Ga3Zr [I4/mmm]
functional: r2SCAN
calculated band gap: 0.0 eV

BBa12Pd23 [P3m1]
functional: r2SCAN
heat of formation: -0.6 eV/atom

AlB2O6Y [C2/c]
functional: r2SCAN+U, at the ground state's structure
estimated depth of the Ce³⁺ 5d level below the conduction band edge: 1.14 eV

ordered K2Te0.5Se0.5 [P4/mmm]
functional: r2SCAN+rVV10
proportion of the positive part of the thermal expansion coefficient α at 300 K cancelled by phonons with Grüneisen parameter γ < 0, from the r2SCAN functional: 2 %

Al3RhS6 [Fdd2]
functional: r2SCAN+D4
heat of formation: -1.0 eV/atom

HfS5Y2 [Pnma], (001)-oriented surface
functional: r2SCAN
ionization potential (IP): 6.5 eV

tricalcium aluminate [I4/mmm]
functional: r2SCAN
magnetic moment per atom: 0.0 μB/atom

Os2Pr [Fd-3m], (311)-oriented surface
functional: r2SCAN+rVV10
work function Φ: 3.5 eV

As2CuZr [P4/nmm], He interstitial
functional: r2SCAN
difference in total cell magnetic moment (with minus without one interstitial He atom): 0.00 μB

As32BiCd15CuGe15 [P-4]
functional: r2SCAN
mass density: 5.58 g/cm^3
formation energy ΔEcp relative to the most competing phases: 17 meV atom⁻¹
cohesive energy: 2.82 eV/atom
electronic density of states at the Fermi level N(EF): 0.00 per eV per atom

ordered SiSe0.4S1.6 [Ibam]
functional: HSE06
calculated smallest direct band-gap energy Eg,dir: 3.19 eV
calculated E_gap with SO coupling: 3.17 eV

Be3S2Se [Cmc2_1]
functional: r2SCAN, on the structure from HSE06, of the electrons alone, at long wavelengths
r2SCAN refractive index: 2.275
birefringence calculated with r²SCAN: 0.029

Mg4N6SnTa [C2]
functional: r2SCAN
magnetic moment per atom: 0.0 μB/atom

PoTe5Y4 [Cm]
functional: HSE06
calculated smallest direct band-gap energy Eg,dir: 1.73 eV
calculated E_gap with SO coupling: 0.58 eV

PbSnNb2S4 [P3m1]
functional: r2SCAN
magnetic moment per atom: 0.0 μB/atom

zinc uranate [P2/c]
functional: r2SCAN
incompressibility: 94 GPa